Task: estimate the transition-state theory on r2SCAN+rVV10 result for the reaction C4H10O3P* + H2O → BuPO3H2 + OH* at a full inhibitor layer of butylphosphonic acid (bound by BuPO3H2 → PC4H10O3* + ½ H2; 5.9 per nm²) on pristine Mo(110) (surface cell area 1.54 nm², p = 10 Pa) (remark: this method missed its lab check on layers' densities and losses; a higher saddle may lie on the way; includes a rearrangement of the surface; other bonds change too; the loss may only thin the layer).
Answer: log10(r_net / s⁻¹) per site at 150 °C, competing reactions neglected -6.5, log10(r_net / s⁻¹) per site at 250 °C, competing reactions neglected -5.2, log10(r_net / s⁻¹) per site at 350 °C, competing reactions neglected -4.2 and log10(r_net / s⁻¹) per site at 450 °C, competing reactions neglected -3.5

Q: What does r2SCAN-D4/SMD//B3LYP-D4 give for the aqueous reaction HOOCCOOH + Al(OH)2(OAl(OH)2(H2O))(H2O) → Al(OH)2(OC(O)(C(O)(OH)))(H2O) + Al(OH)3(H2O) (undissociated species, c = 1 mol/L, pure H2O as implicit solvent only) (remark: checked against only a few measurements)?
A: The ΔG of reaction (25 °C) is 18.2 kJ mol⁻¹.

Q: What does LC-ωPBE-D3(BJ)/SMD//B3LYP-D4 give for the aqueous cleavage of the Si-Si bond of SiHF2-SiH3 (a cluster model of silicon) by water (3 further explicit waters, in pure water, associative path) (remark: this method missed its lab check)?
A: The activation free energy at 25 °C (largest rise from the reactants or any earlier minimum) is 96.0 kJ mol⁻¹ and the log10(k_Eyring/s⁻¹) per bond at 25 °C in pure water is -4.0.

Q: What does r2SCAN-D4//ωB97X-D3(BJ) give for the gas-phase dissociative ionization e⁻ + In(CH2Ph)Cl2 → In(CH2Ph)Cl⁺ + Cl + 2 e⁻ (remark: not checked against measurements)?
A: The thermochemical threshold at 0 K is 10.55 eV.

Q: What does LDA + Kubo-Greenwood on PBEsol geometries give for randomly placed Re vacancies in Re2Al (space group I4/mmm) (6.2 per 100 lattice sites, or 9% of the Re sites, atoms at rest, averaged over directions) (remark: not checked against measurements)?
A: The ρ_0 is 145 μΩ-cm and the residual resistivity per unit defect concentration is 23 μΩ cm per % of sites.

Q: What does LAK on r2SCAN geometries give for an In atom (bonded to 6 O at 2.09 to 2.29 Å) in amorphous In-Ga-Zn-O (In:Ga:Zn = 2:1:1) (quenched structure 3, no defects) (remark: such values missed their lab check, which had only other elements; a learned potential made the glass)?
A: The ¹¹⁵In quadrupole coupling C_Q (eQV_zz/h) is -94 MHz.

Q: What does RPBE//rev-vdW-DF2 give for CH2C(C)CH(ads) → CH2C(C)C(ads) + H(ads) on the Ru(10-15) surface?
A: The forward barrier E_a,fwd, referenced to the adsorbed reactant is 0.69 eV.

Task: estimate the transition-state theory on rev-vdW-DF2//r2SCAN+rVV10 result for the reaction O-H* + HfBr4 → O-HfBr3* + HBr (first ligand exchange) on hydroxylated m-HfO2(-111) (2.3 terminal OH nm⁻², 2.3 bridging OH nm⁻²) (slab model with a 1.31 nm² lateral cell) (remark: r2SCAN+rVV10 missed its lab check on barriers; a lower path may exist; other bonds change too; the products lie above the transition state).
Answer: log10[k(100 °C)/s⁻¹], starting from the adsorbed state 4.1, log10[k(200 °C)/s⁻¹], starting from the adsorbed state 5.9, log10[k(300 °C)/s⁻¹], starting from the adsorbed state 7.1 and log10[k(400 °C)/s⁻¹], starting from the adsorbed state 7.9

Task: estimate the r2SCAN molecular dynamics result for the recoil ejection of N from the surface of bare GaN(10-10) surface (kick 50° from the outward normal at a random open azimuth to the N atom, which has 3 N-Ga bonds to the surface and is outermost, 0.99 nm² cell at 0 K, one trajectory after a recoil of 8.592 eV).
Answer: ΔPE at 7.93 fs 2.45 eV, ΔPE at 15.35 fs 4.39 eV, ΔPE at 25.76 fs 5.63 eV, ΔPE at 36.53 fs 6.02 eV, ΔPE at 52 fs 6.25 eV and ΔPE at 69.11 fs 6.48 eV

Task: estimate the r2SCAN+rVV10//rev-vdW-DF2 result for CH3CHCH* dissociation into CH3CCH* + H* on ScSi(010) (Sc/Si termination, c < a < b setting) (remark: the same calculation in rev-vdW-DF2 missed its lab check; the program warned about an electronic state).
Answer: forward barrier E_a,fwd, referenced to the adsorbed reactant 1.30 eV

Task: estimate the ωB97X-D3(BJ) result for gaseous CuCp(PF3)⁻ (doublet, anion of: (cyclopentadienyl)(trifluorophosphine)copper).
Answer: net atomic charge of copper in the Hirshfeld scheme 0.31 e, Hirshfeld charge on the Cp ligand -0.62 e, Hirshfeld (stockholder) charge on the trifluorophosphane ligand -0.69 e, integrated spin density on the Cu atom (Hirshfeld partitioning) 0.08, Hirshfeld spin population on the Cp ligand 0.01 and Hirshfeld spin population on the trifluorophosphine ligand 0.90

Task: estimate the LAK on r2SCAN geometries result for an O atom (bonded to 1 In and 2 Ga; 3.84 Å from the defect) at interstitial H (charge +1; as a hydroxyl; nearest metals Zn at 2.6 Å, Ga at 2.6 Å, Zn at 2.7 Å, In at 2.8 Å and In at 3.2 Å) in amorphous InGaZnO4 quenched at 3 K/ps (remark: such values missed their lab check; a learned potential made the glass; includes a lasting rearrangement of the glass).
Answer: ¹⁷O quadrupole coupling constant (C_Q) 5.33 MHz

Task: estimate the r2SCAN+rVV10 result for one Re atom on free-standing monolayer h-BN with a divacancy (where it lands, in a periodic sheet of 70 atoms).
Answer: HOMO energy relative to the vacuum level on the atom's side -4.53 eV and lowest unoccupied level relative to vacuum on the atom side -3.31 eV

Q: What does r2SCAN on HSE06 geometries give for B on Si's site next to C on O's site in α-quartz SiO2 (space group P3221) (charge 0, spin 1/2, about C1 symmetry, nucleus: B with 2 O at 1.35 to 1.36 Å and 1 C at 1.55 Å, part of the defect, 1.55 Å from the atom with the most spin)?
A: The nuclear quadrupole coupling constant of ¹¹B is 4.10 MHz and the N↑ − N↓ in the atom's Voronoi cell is 0.006 electrons.

Q: What does PBE0-D3(BJ)//ωB97X-D3(BJ) give for cleavage of the AlFCl–F bond in gas-phase AlF2Cl (remark: not checked against measurements)?
A: The 0 K bond dissociation energy is 6.34 eV.

Task: estimate the harmonic transition-state theory on optB88-vdW//rev-vdW-DF2 result for bond cleavage in adsorbed NH2 yielding NH* + H* on the Mo/Si termination of tetragonal MoSi2(110) (remark: the same calculation in rev-vdW-DF2 missed its lab check on barriers; a much lower path may exist).
Answer: log10 of the rate constant of the forward reaction in s⁻¹ at 200 °C 2.2, log10 of the rate constant of the forward reaction in s⁻¹ at 300 °C 4.2, log10 of the rate constant of the forward reaction in s⁻¹ at 400 °C 5.5 and lg(k_rev/s⁻¹) at 300 °C, site-normalised, unit coverages -0.3

Q: What does r2SCAN meta-GGA give for Al on Si's site next to C on Si's site in diamond cubic Si (space group Fd-3m) (charge -1, C3v symmetry, local vibrational mode: the 2nd highest of 2)?
A: The wave number within the harmonic approximation is 587 cm-1, the ω_harm (64-site cell, 1 k-point) is 586 cm-1 and the harmonic frequency with ¹³C substituted for ¹²C at the defect C atom is 568 cm-1.

Q: What does HISS give for interstitial molecular O2 in amorphous indium zinc oxide (In:Zn = 2:1) (at a void-edge site hosting molecular O2 (S = 1) at q = 0, neither O coordinated to a metal) (remark: a learned potential made the glass; not checked against measurements, and a related check on crystals missed; one site in one model)?
A: The transition level (0/2−) below E_c is 1.00 eV, the acceptor level (0/−) below E_c is 1.40 eV and the double acceptor level (−/2−) below E_c is 0.61 eV.

Task: estimate the ωB97M-V//r2SCAN+rVV10 result for the reaction O-H* + MoO2Cl2 → O-MoOCl2(OH)* on amorphous Ta2O5 with 4.7 OH per nm² (1.27 nm² cell) (remark: not checked against measurements; one patch of a glass that a learned potential made; other bonds change too; the slab has a lower form).
Answer: ΔE_rxn (separated reactants → adsorbed products, surface annealed) -1.69 eV

Task: estimate the ωB97M-V/C-PCM//B3LYP-D4 result for the aqueous cleavage of the Ge-Ge bond of GeH2(GeH3)-GeH3 (a cluster model of germanium) by water (helped by F⁻) (direct mechanism with no adduct intermediate, 3 additional explicit waters, etchant concentration 1 mol/L) (remark: this method missed its lab check; ωB97M-V's barriers for Ge and SiGe are far above those from measured etch rates).
Answer: activation free energy at 25 °C (largest rise from the reactants or any earlier minimum) 153.7 kJ mol⁻¹ and base-10 logarithm of the per-bond Eyring rate in s⁻¹ at 25 °C and an etchant concentration of 1 mol L⁻¹ -14.1

Q: What does r2SCAN meta-GGA give for an extra Al atom in amorphous Si2N2O (mean over cells' lowest sites) (remark: not checked against measurements; a learned potential made the glass; the guest binds to a flaw of the glass in some cells; a charge between them is left out, as it didn't stay on the guest)?
A: The transition level (3+/+) above E_v is 0.51 eV.

Task: estimate the transition-state theory on optB88-vdW//r2SCAN+rVV10 result for the reaction NH2* + CF3COOH → O2CCF3* + NH3 on non-crystalline Si3N4 with 4.3 surface NH2 and 4.3 surface NH per square nanometer (surface cell area 1.16 nm², p = 10 Pa) (remark: r2SCAN+rVV10 missed its lab check on sticking probabilities; its edge-sharing tetrahedra may be unusually reactive; one patch of a glass that a learned potential made; the slab has a lower form).
Answer: log10(r_net / s⁻¹) per site at 150 °C, competing reactions neglected 3.5, log10(r_net / s⁻¹) per site at 250 °C, competing reactions neglected 2.7, log10(r_net / s⁻¹) per site at 350 °C, competing reactions neglected 2.2 and log10(r_net / s⁻¹) per site at 450 °C, competing reactions neglected 1.8

Q: What does PBEsol ΔSCF on r2SCAN+rVV10 geometries give for a P atom (bonded to 3 Rh of the surface) of reacted PCl3 (split into P (on Rh) and 3 × Cl (on Rh)) on bare Rh(111) surface (at a coverage of 1.01/nm²) (remark: not checked against measurements; other products may be lower)?
A: The P 2p3/2 CLS relative to P coordinated to 3 Cl in an isolated PCl3 molecule, with the pre-adsorption surface work function added is -5.72 eV.

Task: estimate the r2SCAN+rVV10 result for the reaction SiHCl3(g) → SiHCl2* + Cl* (dissociative adsorption; SiHCl2 goes to the C atom and Cl to the Si atom) at an atom of a step's edge and the lower terrace's nearest (bare Si and bare C) on otherwise H-covered 4H-SiC(000-1) with bilayer steps (2.62 nm² cell).
Answer: ΔE_ZPE of adsorption, prior to reaction 0.01 eV and zero-point correction to ΔE_rxn, from the separated reactants to the product 0.07 eV